{"formula": "orthorhombic Li2CaB3", "sg": "Cmcm, #63", "xc": "r²SCAN, from the optical spectrum", "Drude plasma frequency [eV]": 4.87}
{"formula": "monoclinic Tm3S4", "sg": "C2/m, #12", "xc": "r²SCAN+rVV10, from the optical spectrum", "Drude plasma frequency [eV]": 3.55}
{"formula": "monoclinic Ga11SiO18", "sg": "Cm, #8", "xc": "r²SCAN, from the optical spectrum", "Drude plasma frequency [eV]": 2.61}
{"formula": "monoclinic TaW2O7F2", "sg": "C2, #5", "xc": "r²SCAN, from the optical spectrum", "Drude plasma frequency [eV]": 3.40}
{"formula": "La2RhSi3", "sg": "P6/mmm", "xc": "r²SCAN, from the optical spectrum", "Drude plasma frequency [eV]": 2.66}
{"formula": "trigonal CaAlZr6N8", "sg": "P3m1, #156", "xc": "r²SCAN, from the optical spectrum", "Drude plasma frequency [eV]": 4.93}
{"formula": "cubic MnAl3N4", "sg": "P-43m, #215", "xc": "r²SCAN, from the optical spectrum", "Drude plasma frequency [eV]": 2.34}
{"formula": "orthorhombic Rb3Cu5Se5", "sg": "C2221, #20", "case": "wavelength: 2480, thickness: 10", "xc": "PBEsol, from the optical spectrum", "Drude plasma frequency [eV]": 2.77}
{"formula": "cubic La2YO4", "sg": "Fd-3m, #227", "xc": "r²SCAN, from the optical spectrum", "Drude plasma frequency [eV]": 1.70}
{"formula": "orthorhombic K2Ag2Au", "sg": "Immm, #71", "xc": "r²SCAN+rVV10, from the optical spectrum", "Drude plasma frequency [eV]": 4.17}
{"formula": "tetragonal NaLi3Cu2Sn2", "sg": "P-4m2, #115", "xc": "r²SCAN, from the optical spectrum", "Drude plasma frequency [eV]": 6.09}
{"formula": "monoclinic Ni2RhIr2", "sg": "Cm, #8", "xc": "r²SCAN+rVV10, from the optical spectrum", "Drude plasma frequency [eV]": 5.12}